Computed values

Re diffusing by the vacancy mechanism in Al3Ni2 (P-3m1) (on Al's site, paired with a vacancy of Al, rich limits set by the pure elements or spontaneous vacancies, ignoring other compounds) was studied in PBEsol on r2SCAN geometries (remark: the same calculation in r2SCAN missed its lab check; diffusion in real samples may be far faster), where its Ea for diffusion, equilibrium cv, Ni-rich equals 3.15 eV and its Ea for diffusion, equilibrium cv, Al-rich equals 4.18 eV. Vanadium diffusing by the vacancy mechanism in MoP (P-6m2) (on Mo's site, paired with a vacancy of Mo, rich limits set by the pure elements or spontaneous vacancies, ignoring other compounds) was studied in PBEsol on r2SCAN geometries (remark: the same calculation in r2SCAN missed its lab check; diffusion in real samples may be far faster), where its Ea for diffusion, equilibrium cv, Mo-rich equals 6.53 eV and its Ea for diffusion, equilibrium cv, P-rich equals 5.00 eV. Ta migration by the vacancy mechanism in WC (P-6m2) (on W's site, paired with a vacancy of W, rich limits set by the pure elements or spontaneous vacancies, ignoring other compounds) was studied in PBEsol on r2SCAN geometries (remark: the same calculation in r2SCAN missed its lab check; diffusion in real samples may be far faster), where its Ea for diffusion, equilibrium cv, W-rich equals 10.55 eV and its Ea for diffusion, equilibrium cv, C-rich equals 10.06 eV. Within r2SCAN, Ag migration by the vacancy mechanism in RuTi (Pm-3m) (on Ti's site, paired with a vacancy of Ti, rich limits set by the pure elements or spontaneous vacancies, ignoring other compounds) (remark: this method missed its lab check; may not be converged with the cell's size; an upper bound; diffusion in real samples may be far faster) is found to have an Ea for diffusion, equilibrium cv, Ru-rich of 5.02 eV and an Ea for diffusion, equilibrium cv, Ti-rich of 6.72 eV. Cr migration by the vacancy mechanism in RhSi (Pnma) (on Rh's site, paired with a vacancy of Rh, axes b < a < c, rich limits set by the pure elements or spontaneous vacancies, ignoring other compounds) was studied in PBEsol on r2SCAN geometries (remark: the same calculation in r2SCAN missed its lab check; an upper bound; diffusion in real samples may be far faster), where its Ea for diffusion, equilibrium cv, Rh-rich equals 5.67 eV and its Ea for diffusion, equilibrium cv, Si-rich equals 3.90 eV. Si migration by the vacancy mechanism in IrSi (Pnma) (self-diffusion, axes b < a < c, rich limits set by the pure elements or spontaneous vacancies, ignoring other compounds) was studied in r2SCAN (remark: this method missed its lab check; diffusion in real samples may be far faster), where its Ea for diffusion, equilibrium cv, Ir-rich equals 3.24 eV and its Ea for diffusion, equilibrium cv, Si-rich equals 4.71 eV. Within RPBE on r2SCAN geometries, Os diffusing by the vacancy mechanism in CoSi2 (Fm-3m) (on Co's site, paired with a vacancy of Co, rich limits set by the pure elements or spontaneous vacancies, ignoring other compounds) (remark: the same calculation in r2SCAN missed its lab check; an upper bound; diffusion in real samples may be far faster) is found to have an Ea for diffusion, equilibrium cv, Co-rich of 3.92 eV and an Ea for diffusion, equilibrium cv, Si-rich of 2.69 eV. Sn diffusing by the vacancy mechanism in W (Pm-3n) (on W's site, paired with a vacancy of W) was studied in optB86b-vdW on r2SCAN geometries (remark: the same calculation in r2SCAN missed its lab check on differences between solutes), where its Ea for diffusion, equilibrium cv equals 5.95 eV and its diffusion activation energy at constant vacancy concentration equals 2.34 eV. Zn diffusing by the vacancy mechanism in AlOs (Pm-3m) (on Os's site, paired with a vacancy of Os, rich limits set by the pure elements or spontaneous vacancies, ignoring other compounds) was studied in r2SCAN (remark: this method missed its lab check; an upper bound; diffusion in real samples may be far faster), where its Ea for diffusion, equilibrium cv, Os-rich equals 4.26 eV and its Ea for diffusion, equilibrium cv, Al-rich equals 3.37 eV. Na migration by the vacancy mechanism in Al (Fm-3m) (on Al's site, paired with a vacancy of Al) was studied in RPBE on r2SCAN geometries (remark: the same calculation in r2SCAN missed its lab check on differences between solutes), where its Ea for diffusion, equilibrium cv equals 1.04 eV and its diffusion activation energy at constant vacancy concentration equals 0.49 eV. Ni diffusing by the vacancy mechanism in MoC (P-6m2) (on Mo's site, paired with a vacancy of Mo, rich limits set by the pure elements or spontaneous vacancies, ignoring other compounds) was studied in optB86b-vdW on r2SCAN geometries (remark: the same calculation in r2SCAN missed its lab check; diffusion in real samples may be far faster), where its Ea for diffusion, equilibrium cv, Mo-rich equals 8.54 eV and its Ea for diffusion, equilibrium cv, C-rich equals 8.09 eV. Zr diffusing by the vacancy mechanism in TiB2 (P6/mmm) (on Ti's site, paired with a vacancy of Ti, rich limits set by the pure elements or spontaneous vacancies, ignoring other compounds) was studied in optB86b-vdW on r2SCAN geometries (remark: the same calculation in r2SCAN missed its lab check; may not be converged with the cell's size; diffusion in real samples may be far faster), where its Ea for diffusion, equilibrium cv, Ti-rich equals 11.50 eV and its Ea for diffusion, equilibrium cv, B-rich equals 8.21 eV. Ir diffusing by the vacancy mechanism in W2C (P-31m) (on W's site, paired with a vacancy of W, rich limits set by the pure elements or spontaneous vacancies, ignoring other compounds) was studied in PBEsol on r2SCAN geometries (remark: the same calculation in r2SCAN missed its lab check; diffusion in real samples may be far faster), where its Ea for diffusion, equilibrium cv, W-rich equals 4.35 eV and its Ea for diffusion, equilibrium cv, C-rich equals 4.25 eV. Within PBEsol on r2SCAN geometries, vacancy-mediated Au diffusion on the N sublattice in TiTaN2 (titanium tantalum nitride) (I41/amd) (an ordered alloy) (remark: the same calculation in r2SCAN missed its lab check; diffusion in real samples may be far faster) is found to have a diffusion activation energy at the equilibrium vacancy concentration, N2 reference of 4.84 eV. Within PBEsol on r2SCAN geometries, Fe diffusing by the vacancy mechanism in Ta2N (P-31m) (on Ta's site, paired with a vacancy of Ta, rich limits set by the pure elements or spontaneous vacancies, ignoring other compounds) (remark: the same calculation in r2SCAN missed its lab check; diffusion in real samples may be far faster) is found to have an Ea for diffusion, equilibrium cv, Ta-rich of 5.53 eV and an Ea for diffusion, equilibrium cv, N-rich of 3.95 eV. Within PBEsol on r2SCAN geometries, Ti diffusing by the vacancy mechanism in NiSi2 (Fm-3m) (on Ni's site, paired with a vacancy of Ni, rich limits set by the pure elements or spontaneous vacancies, ignoring other compounds) (remark: the same calculation in r2SCAN missed its lab check; an upper bound; diffusion in real samples may be far faster) is found to have an Ea for diffusion, equilibrium cv, Ni-rich of 3.71 eV and an Ea for diffusion, equilibrium cv, Si-rich of 2.36 eV.